First-principles data

Dy6TlS4 (Cmcm), (130) facet by r2SCAN (remark: on (130), with the saddle 0.40 eV below the gas) → r2SCAN activation energy for NH3 dissociation from the gas phase 0.00 eV
Sc3SiTe2 (C2/m), (131) facet by r2SCAN (remark: on (131), with the saddle 0.01 eV below the gas) → r2SCAN activation energy for NH3 dissociation from the gas phase 0.00 eV
ZrHf3O (C2/m), (001) facet by r2SCAN (remark: on (001), with the saddle 0.66 eV below the gas) → r2SCAN activation energy for NH3 dissociation from the gas phase 0.00 eV
CrB-type NbB, (010) facet by r2SCAN (remark: on (010), with the saddle 0.66 eV below the gas) → r2SCAN activation energy for NH3 dissociation from the gas phase 0.00 eV
ErMnGe (Pnma), (210) surface by r2SCAN (remark: on (210), with the saddle 0.01 eV below the gas) → r2SCAN activation energy for NH3 dissociation from the gas phase 0.00 eV
Ga3Co2Ca (Cmcm), (100) facet by r2SCAN (remark: on the CaGa side of (100), with the saddle 0.18 eV below the gas) → r2SCAN activation energy for NH3 dissociation from the gas phase 0.00 eV
Ga4Co2Mn (R-3m), (01-15) facet by r2SCAN (remark: on (01−15), N next to Ga, H to Co) → r2SCAN activation energy for NH3 dissociation from the gas phase 0.44 eV, energy barrier for NH3 dissociation from the molecularly adsorbed state (r²SCAN) 1.26 eV, NH3 dissociation TS energy (r2SCAN) 0.44 eV
NbNiSi (Pnma), (210) surface by r2SCAN (remark: on (210), with the saddle 0.14 eV below the gas) → r2SCAN activation energy for NH3 dissociation from the gas phase 0.00 eV
Ni4FeGd (P-6m2), (10-10) facet by r2SCAN (remark: on the GdNi side of (10−10), with the saddle 0.17 eV below the gas) → r2SCAN activation energy for NH3 dissociation from the gas phase 0.00 eV
Heusler GaNi2Sc, (110) facet by r2SCAN (remark: on (110), with the saddle 0.15 eV below the gas) → r2SCAN activation energy for NH3 dissociation from the gas phase 0.00 eV
Ta2CN (P4/mmm), (001) facet by r2SCAN (remark: on the TaN side of (001), with the saddle 0.03 eV below the gas) → r2SCAN activation energy for NH3 dissociation from the gas phase 0.00 eV
Pb3Th5 (P6_3/mcm), (10-12) facet by r2SCAN (remark: on (10−12), with the saddle 0.37 eV below the gas) → r2SCAN activation energy for NH3 dissociation from the gas phase 0.00 eV
cubic perovskite FeSrO3 (Pm-3m), (100) facet by r2SCAN (remark: on the FeO2 side of (100), with the saddle 0.32 eV below the gas) → r2SCAN activation energy for NH3 dissociation from the gas phase 0.00 eV
AlTa4C3 MAX phase, (0001) facet by r2SCAN (remark: on the Al side of (0001), with the saddle 0.52 eV below the gas) → r2SCAN activation energy for NH3 dissociation from the gas phase 0.00 eV
TlMoHf2 (P4/mmm), (001) facet by r2SCAN (remark: on the Hf side of (001), with the saddle 0.27 eV below the gas) → r2SCAN activation energy for NH3 dissociation from the gas phase 0.00 eV
TlCo2Th2 (Cmmm), (010) facet by r2SCAN (remark: on the Th side of (010), with the saddle 0.04 eV below the gas) → r2SCAN activation energy for NH3 dissociation from the gas phase 0.00 eV
Ta3GeN (Cmcm), (130) facet by r2SCAN (remark: on (130), with the saddle 0.01 eV below the gas) → r2SCAN activation energy for NH3 dissociation from the gas phase 0.00 eV
NbZrB2 (Amm2), (001) facet by r2SCAN (remark: on the Nb side of (001), with the saddle 0.59 eV below the gas) → r2SCAN activation energy for NH3 dissociation from the gas phase 0.00 eV
CuTiSi (Pnma), (210) facet by r2SCAN (remark: on (210), with the saddle 0.08 eV below the gas) → r2SCAN activation energy for NH3 dissociation from the gas phase 0.00 eV
CsCl-type ZnLa (Pm-3m), (211) facet by r2SCAN (remark: on (211), with the saddle 0.24 eV below the gas) → r2SCAN activation energy for NH3 dissociation from the gas phase 0.00 eV
Sc5TiN6 (C2/m), (131) surface by r2SCAN (remark: on (131), with the saddle 0.06 eV below the gas) → r2SCAN activation energy for NH3 dissociation from the gas phase 0.00 eV
Ga3MnMg2 (Cmcm), (112) facet by r2SCAN (remark: on (112), N next to Mg, H to Ga and Mn) → r2SCAN activation energy for NH3 dissociation from the gas phase 0.20 eV, energy barrier for NH3 dissociation from the molecularly adsorbed state (r²SCAN) 1.21 eV, NH3 dissociation TS energy (r2SCAN) 0.199 eV
CoNdC2 (Cc), (010) facet by r2SCAN (remark: on (010), with the saddle 0.41 eV below the gas) → r2SCAN activation energy for NH3 dissociation from the gas phase 0.00 eV
NiMo12Si3 (Pmmm), (001) facet by r2SCAN (remark: on the Mo2Si side of (001), with the saddle 0.69 eV below the gas) → r2SCAN activation energy for NH3 dissociation from the gas phase 0.00 eV